Within DFT-HSE06, orthorhombic CaMnPa₂O₈ (#65) is found to have a theoretical bandgap energy of 2.91 eV.
Within r²SCAN+rVV10, rhombohedral Ba₂Pd₂Al (#166) is found to have an average Bader charge of Ba of 0.78 e, an average Bader charge of Pd of -1.47 e and an average Bader charge of Al of 1.39 e.